First-principles data

[r2SCAN+rVV10] Ge3Sb2O9 (P63/m): shear modulus = 30.2 GPa, modulus of elasticity = 73.8 GPa, ν = 0.22, density = 4.88 g/cm³, modulus of hydrostatic compression = 43.6 GPa, elastic anisotropy (universal index) = 0.71